Computed values

optB88-vdW run on IrRh2In4 (R-3m, no. 166), (10-11) facet, 11.5 Å thick film (remark: doubtful: it includes the strain energy of another functional's geometry) finished: specific surface energy = 1.37 J/m^2